DFT results

LAK on r2SCAN geometries predicts that a Zn atom (bonded to 4 O; 3.28 Å from the defect) at an O vacancy (charge 0; the missing O was bonded to 2 In and 2 Zn; nearest metals In at 1.4 Å, Zn at 2.0 Å, Zn at 2.0 Å, Zn at 3.3 Å and Ga at 3.3 Å) in a-InGaZnO₄ cooled at a rate of 270 × 10¹² K/s (remark: such values missed their lab check; a learned potential made the glass; the structure isn't a minimum in HSE06; includes a lasting rearrangement of the glass) has a quadrupole coupling C_Q of ⁶⁷Zn of -15.0 MHz.